Computed values

crystal  functional  remark  computed E_g^dir [eV]
pyrochlore Sm2Zr2O7  HSE06  4f levels left out  4.88